Calculated properties

crystal; space group; system; method; remark; result; experimental value
Rb2WCl6; Fm-3m, cubic; at 1.5 gigapascals; GGA-PBE; -; density of states within about 0.2 eV of the Fermi energy 1.196 states/eV per atom; -
CrReO6; P4mm, tetragonal; -; PBE+U; -; density of states within about 0.2 eV of the Fermi energy 0.308 states/eV per atom; -
ScBi2TiO6; R3; -; r²SCAN; -; density of states within about 0.2 eV of the Fermi energy 0.215 states/eV per atom; -
Sb; Pm-3m, cubic; at 6 gigapascals; r²SCAN; -; "density of states within about 0.2 eV of the Fermi energy 0.428 states/eV per atom; ⟨v_F⟩ 16.68 10⁵ m/s"; -
CaAgGe; P-62m, hexagonal; +1.5% isotropic strain within the (0001) plane; GGA-PBEsol; -; "density of states within about 0.2 eV of the Fermi energy 0.571 states/eV per atom; E_strain 2.856 meV atom⁻¹; mean biaxial stress (tension positive) 1.492 GPa"; -
SbTaC2; P3m1, trigonal; -; DFT-LDA; -; density of states within about 0.2 eV of the Fermi energy 0.443 states/eV per atom; -
CoCu; Cmme, orthorhombic; -; LAK; -; "density of states within about 0.2 eV of the Fermi energy 0.605 states/eV per atom; ⟨v_F⟩ 4.776 10⁵ m/s; spin polarization ratio near the Fermi energy -52.71 %; highest spin magnetic moment among all atomic sites 2.023 Bohr magnetons"; -
Fe2O3; R-3c, rhombohedral; uniaxial strain ∥ [1-100]: +1%; GGA-PBE; -; "density of states within about 0.2 eV of the Fermi energy 0.729 states/eV per atom; spin polarization ratio near the Fermi energy -98.35 %; highest spin magnetic moment among all atomic sites 0.863 Bohr magnetons; E_strain -0.453 meV atom⁻¹; uniaxial stress (+ tensile, − compressive) 0.613 GPa"; unstrained Fe2O3 (α, corundum, R-3c): ordered moment 5 μB (for Fe)
AuIn; Pm-3m, cubic; -; GGA-PBEsol; -; density of states within about 0.2 eV of the Fermi energy 0.429 states/eV per atom; -
Al2AsN; P-4m2, tetragonal; -; GGA-PBE; -; "density of states within about 0.2 eV of the Fermi energy 0.227 states/eV per atom; ⟨v_F⟩ 4.756 10⁵ m/s"; -
TiNb2N3; P-3m1, trigonal; -; GGA-PBEsol; -; density of states within about 0.2 eV of the Fermi energy 0.426 states/eV per atom; -
Pb2HfTaO6; P4/mmm, tetragonal; -; r²SCAN; -; density of states within about 0.2 eV of the Fermi energy 0.325 states/eV per atom; -
LaGaAs; I-4m2, tetragonal; -; PBE+D3; -; density of states within about 0.2 eV of the Fermi energy 0.290 states/eV per atom; -
Mg7Ta; Fm-3m; +3% uniaxial strain along [001]; GGA-PBE; doubtful; density of states within about 0.2 eV of the Fermi energy 0.408 states/eV per atom; -
Ni3Ru4; C2/m, monoclinic; -; GGA-PBE; -; density of states within about 0.2 eV of the Fermi energy 1.133 states/eV per atom; -
LaAg2; P6/mmm, hexagonal; -; WC; -; "density of states within about 0.2 eV of the Fermi energy 0.897 states/eV per atom; ⟨v_F⟩ 4.105 10⁵ m/s"; -